First-principles data

alpha-Ge3N4, sodium substituting for germanium (site 2 of 2), on 1 of 12 sublattice sites; DFT-LDA (remark: doubtful: it includes the strain energy of another functional's geometry); substitution energy: 7.0 eV